Simulation summary

- Ba2Pt6SiSb (space group C2/m): r²SCAN mean net atomic charge of Ba from Bader analysis 1.39 e, mean net atomic charge of Pt from Bader analysis -0.76 e, mean net atomic charge of Si from Bader analysis 1.34 e, mean net atomic charge of Sb from Bader analysis 0.43 e
- aluminum oxide (space group P21/c): r²SCAN mean net atomic charge of Al from Bader analysis 2.58 e, mean net atomic charge of O from Bader analysis -1.72 e
- TlKGeF6 (space group P312): r²SCAN mean net atomic charge of K from Bader analysis 0.91 e, mean net atomic charge of Tl from Bader analysis 0.93 e, mean net atomic charge of Ge from Bader analysis 2.79 e, mean net atomic charge of F from Bader analysis -0.77 e
- vanadyl molybdate (space group P1): r2SCAN+U+rVV10 mean net atomic charge of V from Bader analysis 2.22 e, mean net atomic charge of Mo from Bader analysis 2.83 e, mean net atomic charge of O from Bader analysis -1.01 e
- In3AuIr2Y3 (space group P-62m): r²SCAN mean net atomic charge of Y from Bader analysis 1.71 e, mean net atomic charge of Ir from Bader analysis -1.94 e, mean net atomic charge of Au from Bader analysis -1.42 e, mean net atomic charge of In from Bader analysis 0.06 e
- Zn2AgSrF8 (space group I-4): r²SCAN mean net atomic charge of Ag from Bader analysis 1.32 e, mean net atomic charge of Sr from Bader analysis 1.73 e, mean net atomic charge of Zn from Bader analysis 1.50 e, mean net atomic charge of F from Bader analysis -0.76 e
- MoRu2 (space group C2/m): r²SCAN mean net atomic charge of Mo from Bader analysis 0.65 e, mean net atomic charge of Ru from Bader analysis -0.32 e
- ZnNi16Ca2 (space group R3m): r²SCAN mean net atomic charge of Ca from Bader analysis 1.37 e, mean net atomic charge of Ni from Bader analysis -0.19 e, mean net atomic charge of Zn from Bader analysis 0.32 e
- γ-Mo4YbK5O16: r²SCAN mean net atomic charge of K from Bader analysis 0.88 e, mean net atomic charge of Yb from Bader analysis 2.24 e, mean net atomic charge of Mo from Bader analysis 2.70 e, mean net atomic charge of O from Bader analysis -1.09 e
- Hf2K5F13 (space group C2/m): r²SCAN mean net atomic charge of K from Bader analysis 0.90 e, mean net atomic charge of Hf from Bader analysis 2.91 e, mean net atomic charge of F from Bader analysis -0.80 e
- MnSrI4 (space group C2/m): r2SCAN+U+rVV10 mean net atomic charge of Sr from Bader analysis 1.52 e, mean net atomic charge of Mn from Bader analysis 1.23 e, mean net atomic charge of I from Bader analysis -0.69 e
- TaSr3NaO6 (space group R-3c): r²SCAN mean net atomic charge of Na from Bader analysis 0.86 e, mean net atomic charge of Sr from Bader analysis 1.59 e, mean net atomic charge of Ta from Bader analysis 2.92 e, mean net atomic charge of O from Bader analysis -1.43 e
- MgEuBaTe3 (space group Cmcm): r2SCAN+rVV10 mean net atomic charge of Ba from Bader analysis 1.44 e, mean net atomic charge of Eu from Bader analysis 1.39 e, mean net atomic charge of Mg from Bader analysis 1.59 e, mean net atomic charge of Te from Bader analysis -1.47 e
- Ca5Sn2Bi2 (space group Cmce): r2SCAN+rVV10 mean net atomic charge of Ca from Bader analysis 1.37 e, mean net atomic charge of Sn from Bader analysis -1.56 e, mean net atomic charge of Bi from Bader analysis -1.87 e
- Ta3WB4 (space group Amm2): r²SCAN mean net atomic charge of Ta from Bader analysis 1.22 e, mean net atomic charge of W from Bader analysis 0.54 e, mean net atomic charge of B from Bader analysis -1.05 e
- FrBaAsSe4 (space group P21/m): r2SCAN+rVV10 mean net atomic charge of Fr from Bader analysis 0.83 e, mean net atomic charge of Ba from Bader analysis 1.47 e, mean net atomic charge of As from Bader analysis 0.65 e, mean net atomic charge of Se from Bader analysis -0.74 e